Q: What does r2SCAN give for a (110)-oriented surface of Hf5VRu4 [P4/mmm, #123] (4.5 Å thick layer) (remark: not the ground state; doubtful)?
A: The mean density of states in a window of roughly ±0.2 eV centred on EF is 0.696 states/eV per atom.